Simulation summary

[PBE0-D3(BJ) on r2SCAN+rVV10 geometries] hydrogenated a-Si containing 10 atomic percent hydrogen (represented by H12Si108), reaction Si-H + NH3 → Si-NH2 + H2 of one molecule with one Si-H bond, one bond (d = 1.51 Å) picked for its low-lying product, attacked Si with 1 H and 3 Si neighbours, leaving H with 1 Si neighbours (remark: barely checked against measurements; a learned potential made the glass; probably about 0.2 eV too low, to judge by coupled cluster on molecules; the highest of 2 saddles): activation barrier (from the molecule's lowest state beside the bond) = 0.86 eV
[RPBE//r2SCAN+rVV10] (2×1)-reconstructed Ge(100) with SH/H-capped dimers (one of each per dimer), every SH on the same side of the row, etch step (*Ge)2(*GeH)Ge(SH) + HF(g) → (*Ge)(*GeH)GeF(SH) + *GeH (HF breaking the Ge-Ge back bond), site Ge starting with bonds to S at 2.26 Å and to Ge at 2.45, 2.46, 2.50 Å, 1.28 nm² cell (remark: r2SCAN+rVV10 missed its lab check on barriers; a lower path may exist): activation barrier (from the adsorbed state) = 1.91 eV, transition-state energy (relative to the separated reactants) = 1.79 eV, reverse barrier = 0.96 eV
[RPBE//r2SCAN+rVV10] bare Co(0001) facet, reaction BH3 → BH2* + H* (dissociative adsorption), cell cross-section 0.84 nm² parallel to the surface (remark: r2SCAN+rVV10 missed its lab check on barriers): activation barrier (from the adsorbed state) = 0.25 eV, transition-state energy (relative to the separated reactants) = -1.38 eV, reverse barrier = 0.19 eV
[RPBE//r2SCAN+rVV10] clean InAs(001)-β2(2×4), reaction AsH3(g) → AsH2* + H* (dissociative adsorption; AsH2 goes to the In atom and H to the As atom) at a threefold atom at the trench's edge and the dimer atom that it bears (bare In and bare As), 2.96 nm² cell (remark: r2SCAN+rVV10 missed its lab check on barriers): activation barrier (from the adsorbed state) = 0.91 eV, transition-state energy (relative to the separated reactants) = 0.93 eV, reverse barrier = 1.17 eV
[rev-vdW-DF2//r2SCAN+rVV10] (101) face of α-cristobalite (SiO2) bearing 4.9 single silanols (≡Si–OH) per square nanometre, reaction O-H* + AlBr3 → O-AlBr2* + HBr (first ligand exchange), calculated in a cell of 1.63 square nanometers (remark: r2SCAN+rVV10 missed its lab check on barriers; a lower path may exist): activation barrier (from the adsorbed state) = 0.59 eV, transition-state energy (relative to the separated reactants) = -0.93 eV, reverse barrier (from the adsorbed products) = 0.55 eV
[ωB97M-V//r2SCAN+rVV10] bare monoclinic WO3(001), etch step CH2F2(g) → CH2F (on 1 O) + F (on 1 W) (CH2F2 breaking its C-F bond), 1.08 nm² cell (remark: not checked against measurements): activation barrier (from the adsorbed state) = 1.58 eV, transition-state energy (relative to the separated reactants) = 0.97 eV, reverse barrier = 1.44 eV, overall barrier (largest rise from any state to a later one) = 1.58 eV
[ωB97M-V//r2SCAN+rVV10] otherwise clean GaAs(001)-β2(2×4), reaction AsH2C(CH3)3(g) + CH3* → AsHC(CH3)3* + CH4(g) (exchange with a surface group; the molecule's H atom bonds to the surface group's C atom, and the rest of the molecule stays on the surface) at a surface Ga atom at the trench's edge, a neighbouring As bears H, 2.55 nm² cell (remark: not checked against measurements): activation barrier (from the adsorbed state) = 1.84 eV, transition-state energy (relative to the separated reactants) = 0.73 eV, reverse barrier (from the adsorbed products) = 1.36 eV
[RPBE//r2SCAN+rVV10] Si0.5Ge0.5(100)-(2×1), with one F on each dimer atom, etch step F2(g) → F (on a further Si and a further Ge) + F (on the site's own Ge), with the surface's Si-Ge parted (the first reaction of F2 near the Ge-Ge back bond of (*Ge)GeF3; once the site has reacted with 2 F2), 1.22 nm² cell (remark: r2SCAN+rVV10 missed its lab check on barriers; a lower path may exist; another bond may react more easily; one random arrangement of the alloy; the saddle may be that of another motion): activation barrier (from the adsorbed state) = 0.09 eV, transition-state energy (relative to the separated reactants) = 0.25 eV, reverse barrier = 5.28 eV, overall barrier (largest rise from any state to a later one) = 0.25 eV